Simulation summary

[optB88-vdW] PtPdCa2O6 [#149] (remark: doubtful): mean electron effective mass = 1.63 electron masses